Calculated properties

Q: What does PBEsol give for the band of the antisymmetric Mo-Cl stretch of Cl bonded to Mo (one mode per cell) at the reacting site before the step O-MoCl4* + N2H4 → O-MoCl3(NHNH2)* + HCl (earlier: MoCl5 binds at O-H and loses Cl as HCl) on α-cristobalite SiO₂(101) surface with 4.9 single silanol groups per nm² (slab model with a cell area of 1.6 nm²)?
A: The mean length of the stretching bonds is 2.236 Å.